Computed values

1. (CH₃)₃CNH₂(ads) → CH₃C(CH₂)(CH₃)NH₂(ads) + H(ads) on chd-precovered (1.9 nm⁻²) Ru(0001), 1.59 nm² cell, chd: 1,3-cyclohexadiene: RPBE//rev-vdW-DF2 (remark: any barrier to entering the layer is left out) energy of the transition state relative to the gas-phase reactant 1.24 eV
2. amorphous indium gallium zinc oxide with an atomic ratio of In:Ga:Zn = 2:1:2, Zn atom (bonded to 4 O; 3.92 Å from the defect) at interstitial H (charge -1; as a hydroxyl; nearest metals Zn at 2.4 Å, In at 2.5 Å, Zn at 2.6 Å, Zn at 3.0 Å and In at 3.0 Å): r2SCAN (remark: such values missed their lab check; a learned potential made the glass; it may ionize in a larger cell; metals trap two of the electrons, and in HSE06 such forms are almost never as stable as charge +1; includes a lasting rearrangement of the glass) quadrupole coupling C_Q of ⁶⁷Zn 39.0 MHz, field-gradient asymmetry η 0.25